Computed values

1. Si(111), with one H on each top Si atom, after adsorbing 5.2 HF per nm², 1.15 nm² cell: r²SCAN+rVV10 (remark: a rebuilt layer, which a real surface needn't reach; from a provisional projection) ICOHP_avg,before of retained Si–Si back bonds for surface Si that ends up bonded to 1 added H -5.54 eV, mean ICOHP per intact Si–Si back bond in the modified surface, surface Si carrying 1 added H -5.60 eV